tetragonal BrCs₂I₃Sn (I4mm) / GGA-PBEsol / mean atomic volume 49.5 A^3/atom
tetragonal CuGa₂LaZn (I4̄m2) / GGA-PBEsol / mean atomic volume 18.4 A^3/atom